- Si19C20 (space group P31m): r²SCAN ion-clamped dielectric constant (r²SCAN) 6.64
- Al2In4ZnSiP8 (space group P2): r²SCAN ion-clamped dielectric constant (r²SCAN) 9.07
- InSiSe3 (space group P-31m): r²SCAN ion-clamped dielectric constant (r²SCAN) 7.68
- K2ZnSbS4H (space group P-1): r²SCAN ion-clamped dielectric constant (r²SCAN) 4.15
- La2MgSnO6 (space group P21/c): r²SCAN ion-clamped dielectric constant (r²SCAN) 4.23
- CuLaTe2 (space group P2_1/c): r²SCAN ion-clamped dielectric constant (r²SCAN) 11.70
- HfHgSe2 (space group P-3m1): r²SCAN ion-clamped dielectric constant (r²SCAN) 9.60
- ordered Ge0.2Si0.8C (space group P6_3mc): r²SCAN ion-clamped dielectric constant (r²SCAN) 6.76
- AlCsTe2 (space group I-42d): r²SCAN ion-clamped dielectric constant (r²SCAN) 5.34
- CuAlTe2 (space group P-4m2): r²SCAN ion-clamped dielectric constant (r²SCAN) 8.51
- MgCa2Te3 (space group P6_3/mcm): r²SCAN ion-clamped dielectric constant (r²SCAN) 6.37
- Cd2Ba6As2S5 (space group R-3m): r²SCAN ion-clamped dielectric constant (r²SCAN) 6.06
- Li2CaO2 (space group Pnma): r²SCAN ion-clamped dielectric constant (r²SCAN) 3.31
- Lu2CdSe4 (space group Pnma): r²SCAN ion-clamped dielectric constant (r²SCAN) 6.53
- AlZn2CsTe4 (space group C222_1): r²SCAN ion-clamped dielectric constant (r²SCAN) 6.50
- Al2Si2Te7 (space group C2): r²SCAN ion-clamped dielectric constant (r²SCAN) 7.63